Crystal & System & Theory & Shortest bond from adsorbate N to surface Pd [Å] \\
\hline
W(NtBu)2(NMe2)2 adsorbed on bare Pd(111) & coverage 0.61 per nm², intact & rev-vdW-DF2 & 2.13 \\